First-principles data

Calculations on Li2CaMoCl8 [No. 2] with r2SCAN+U+rVV10 yield a highest spin moment in any atom-centred sphere of 1.45 Bohr magnetons.
With r²SCAN, we obtain for MnPt4Al3 [R-3m] a total DOS at the Fermi energy calculated with SOC of 0.30 per eV per atom and a cohesive energy Ec including the spin-orbit interaction of 5.23 eV atom⁻¹.